DFT results

r2SCAN+rVV10 gives non-crystalline In$_{26.4}$Hf$_{11.3}$O$_{62.3}$ (remark: a learned potential made the glass) a density of 7.610 g/cc, a tensile modulus of 110 GPa, a mean cation coordination number of 5.75, a mean bond distance of 2.134 angstrom and an energy of formation ΔE$_f$ of -2.41 eV atom⁻¹.
r2SCAN+rVV10 predicts that non-crystalline Al$_{14.7}$Hf$_{7.9}$Zr$_{7.5}$Si$_{5.7}$O$_{64.2}$ (remark: a learned potential made the glass) has a density of 5.137 g/cc, a tensile modulus of 133 GPa, a mean cation coordination number of 5.28, a mean bond distance of 1.949 angstrom and an energy of formation ΔE$_f$ of -3.37 eV atom⁻¹.
r2SCAN+rVV10 gives non-crystalline Al$_{28.3}$B$_{4.3}$Si$_{3.1}$Ti$_{3.1}$O$_{61.2}$ (remark: a learned potential made the glass) a density of 3.043 g/cc, a tensile modulus of 140 GPa, a mean cation coordination number of 4.45, a mean bond distance of 1.775 angstrom and an energy of formation ΔE$_f$ of -3.12 eV atom⁻¹.
r2SCAN+rVV10 gives non-crystalline GeSbSe (atomic ratio Ge:Sb:Se = 18:21:61) (remark: a learned potential made the glass) a density of 4.768 g/cc, a tensile modulus of 18.4 GPa, an average coordination number Z of 2.60, a mean bond distance of 2.515 angstrom and an energy of formation ΔE$_f$ of -0.195 eV atom⁻¹.
r2SCAN+rVV10 gives non-crystalline Si$_{30.1}$Ba$_{4.9}$O$_{65}$ (remark: a learned potential made the glass) a density of 2.853 g/cc, a tensile modulus of 59.4 GPa, a mean cation coordination number of 4.46, a mean bond distance of 1.903 angstrom and an energy of formation ΔE$_f$ of -3.02 eV atom⁻¹.
r2SCAN+rVV10 predicts that amorphous Si94Al6 oxynitride with 94% N (remark: a learned potential made the glass) has a density of 3.033 g/cc, a tensile modulus of 254 GPa, a mean cation coordination number of 4.02, a mean bond distance of 1.744 angstrom and an energy of formation ΔE$_f$ of -1.20 eV atom⁻¹.
r2SCAN+rVV10 predicts that non-crystalline GeAsSbS (atomic ratio Ge:As:Sb:S = 14:23:23:40) (remark: a learned potential made the glass) has a density of 4.159 g/cc, a tensile modulus of 22.9 GPa, an average coordination number Z of 2.78, a mean bond distance of 2.467 angstrom and an energy of formation ΔE$_f$ of -0.0967 eV atom⁻¹.
r2SCAN gives a-NiTiSi (atomic ratio Ni:Ti:Si = 66:28:6) (remark: a learned potential made the glass) a density of 7.379 g/cc, an average coordination number Z of 12.1, a mean bond distance of 2.575 angstrom and an energy of formation ΔE$_f$ of -0.351 eV atom⁻¹.
r2SCAN+rVV10 gives non-crystalline Zr–La–O–N (24.3 at.% Zr, 13.7 at.% La, 47.7 at.% O and 14.3 at.% N) (remark: a learned potential made the glass) a density of 5.779 g/cc, a tensile modulus of 112 GPa, a mean cation coordination number of 6.28, a mean bond distance of 2.286 angstrom and an energy of formation ΔE$_f$ of -3.19 eV atom⁻¹.
r2SCAN+rVV10 gives amorphous Hf61Nb34Si5 oxide (remark: a learned potential made the glass) a density of 7.060 g/cc, a tensile modulus of 107 GPa, a mean cation coordination number of 6.03, a mean bond distance of 2.045 angstrom and an energy of formation ΔE$_f$ of -3.35 eV atom⁻¹.
r2SCAN+rVV10 gives non-crystalline GeSbTeS (atomic ratio Ge:Sb:Te:S = 5:18:19:58) (remark: a learned potential made the glass) a density of 3.949 g/cc, a tensile modulus of 18.2 GPa, a mean bond distance of 2.444 angstrom and an energy of formation ΔE$_f$ of -0.0743 eV atom⁻¹.
r2SCAN+rVV10 gives amorphous Si58Mg22Na12P8 oxide (remark: a learned potential made the glass) a density of 2.398 g/cc, a tensile modulus of 63.0 GPa, a mean cation coordination number of 4.27, a mean bond distance of 1.833 angstrom and an energy of formation ΔE$_f$ of -2.87 eV atom⁻¹.
r2SCAN+rVV10 predicts that amorphous Si82Ca13B5 oxynitride with 56% N (remark: a learned potential made the glass) has a density of 2.719 g/cc, a tensile modulus of 134 GPa, a mean cation coordination number of 4.19, a mean bond distance of 1.839 angstrom and an energy of formation ΔE$_f$ of -1.87 eV atom⁻¹.
r2SCAN+rVV10 predicts that non-crystalline AsSbTeSe (atomic ratio As:Sb:Te:Se = 6:17:20:57) (remark: a learned potential made the glass) has a density of 5.100 g/cc, a tensile modulus of 18.0 GPa, a mean bond distance of 2.600 angstrom and an energy of formation ΔE$_f$ of -0.0356 eV atom⁻¹.
r2SCAN+rVV10 predicts that non-crystalline Si$_{26.1}$P$_{4.2}$Ge$_{2.3}$O$_{67.4}$ (remark: a learned potential made the glass) has a density of 2.323 g/cc, a tensile modulus of 61.0 GPa, a mean cation coordination number of 4.02, a mean bond distance of 1.620 angstrom and an energy of formation ΔE$_f$ of -2.78 eV atom⁻¹.
r2SCAN+rVV10 predicts that non-crystalline In$_{19.8}$Ga$_{7.4}$Al$_{5.8}$Sn$_{5.8}$O$_{61.2}$ (remark: a learned potential made the glass) has a density of 5.982 g/cc, a tensile modulus of 109 GPa, a mean cation coordination number of 5.32, a mean bond distance of 2.053 angstrom and an energy of formation ΔE$_f$ of -2.02 eV atom⁻¹.